Computed values

With DFT-LDA, we obtain for Al1 In2 N2 Sb1 (P3m1, trigonal) a softest optical mode frequency at q = 0 (negative if unstable) of 26.38 cm⁻¹. With PBEsol+DMFT, we obtain for pyrite-type RuTe2 (at 1 GPa) a largest persistent d-electron local moment in the paramagnet of 0.032 μB and a max. instantaneous d moment of 1.332 μB.